At the GGA-PBEsol level, SrCa7N4H4 in R3m shows a Debye temperature from elastic wave velocities of 504.3 K and a Γ-point frequency of the computational cell's topmost phonon branch of 832.9 cm⁻¹.

According to GGA-PBEsol, ordered Mg0.25Hg0.5Zn0.25S in R3m has a Debye temperature from elastic wave velocities of 214.5 K.

According to GGA-PBEsol, the rubidium yttrium thallium iodide RbYTl2I6 in R3 has a Debye temperature from elastic wave velocities of 66.80 K.

According to GGA-PBEsol, intermetallic Pd5Sn in Cmmm has a Debye temperature from elastic wave velocities of 287.2 K.

At the GGA-PBEsol level, the zirconium boride Zr2B in C2/m shows a Debye temperature from elastic wave velocities of 432.0 K.

According to SevenNet-0 (machine-learned potential), intermetallic FeCo3Sn4 in Im-3m has a Debye temperature from elastic wave velocities of 171.1 K.

According to PET-OMAD-S (machine-learned potential), Sr4Al3Ga3 in Amm2 has a Debye temperature from elastic wave velocities of 268.4 K.

At the GGA-PBEsol level, Sr3SSe2 in P-3m1 shows a Debye temperature from elastic wave velocities of 286.4 K.

At the GGA-PBEsol level, intermetallic Sr2MgBi2 in Cmc2_1 shows a Debye temperature from elastic wave velocities of 171.5 K.

At the GGA-PBEsol level, Sc2SbSe in P-6m2 shows a Debye temperature from elastic wave velocities of 341.0 K.

According to GGA-PBEsol, Zr4Co in Ibam has a Debye temperature from elastic wave velocities of 203.2 K.

At the GGA-PBEsol level, intermetallic NbNi4 in Imma shows a Debye temperature from elastic wave velocities of 424.4 K.

According to MACE-MPA-0 (machine-learned potential), Ag3BiO4 in P-43n has a Debye temperature from elastic wave velocities of 169.9 K.

At the GGA-PBEsol level, intermetallic Ta2NbW3 in Cmmm shows a Debye temperature from elastic wave velocities of 287.4 K.

According to GGA-PBEsol, the sodium radium silver arsenide NaRaAgAs2 in F222 has a Debye temperature from elastic wave velocities of 225.4 K.

According to GGA-PBEsol, ordered Ta0.75Nb0.25P in Imm2 has a Debye temperature from elastic wave velocities of 475.4 K.

At the GGA-PBEsol level, the manganese iron arsenide MnFeAs in F-43m shows a Debye temperature from elastic wave velocities of 431.7 K.

According to GGA-PBEsol, intermetallic Au5In in P2/m has a Debye temperature from elastic wave velocities of 151.7 K.

According to PET-OMAD-S (machine-learned potential), Ag3GeTe4 in Pmn2_1 has a Debye temperature from elastic wave velocities of 133.7 K.

At the GGA-PBEsol level, Hf3TaNb2C6 in C2/m shows a Debye temperature from elastic wave velocities of 625.2 K.

At the MACE-MPA-0 (machine-learned potential) level, MgCdHg3O5 in Cm shows a Debye temperature from elastic wave velocities of 217.9 K.

According to GGA-PBEsol, IrPTe in Pmn2_1 has a Debye temperature from elastic wave velocities of 371.1 K.

At the GFN1-xTB (tight binding) level, tin in Cmcm shows a Debye temperature from elastic wave velocities of 159.5 K. Experimentally, Sn (I41/amd) has a Debye temperature of 196 K (calorimetric).

At the HSE level, YNiIn2 in Cmcm shows a Debye temperature from elastic wave velocities of 293.2 K.